DFT results

Task: estimate the HSE06 result for TaMo3 (space group P4/nmm).
Answer: electronic DOS in a window of about ±0.4 eV centered on the Fermi energy 0.337 states/eV per atom

Task: estimate the TM result for Y3SnC (space group R-3m).
Answer: electronic DOS in a window of about ±0.4 eV centered on the Fermi energy 0.429 states/eV per atom

Task: estimate the HSE12s result for a neutral vacant Mg site (11-fold site) in BaMg<sub>6</sub>Ga<sub>4</sub> (space group P-6m2) (33-atom supercell).
Answer: electronic DOS in a window of about ±0.4 eV centered on the Fermi energy 0.299 states/eV per atom

Task: estimate the HSEsol+SOC result for Li substituting for Al in AlB<sub>2</sub> (space group P6/mmm) (site fraction 1/24).
Answer: electronic DOS in a window of about ±0.4 eV centered on the Fermi energy 0.096 states/eV per atom